Simulation summary

Compound	Space group	Case	Functional	Result
C4Nb2Ti3	#12	C-site N (N_C) (next to 1 Nb and 5 Ti), site fraction 1/12	r2SCAN	density of states within about 0.4 eV of the Fermi level 0.348 states/eV per atom
CdSSeZn	#25	Zn-site Li (Li_Zn) (site 2 of 3), site fraction 1/6	r2SCAN	substitution energy 0.45 eV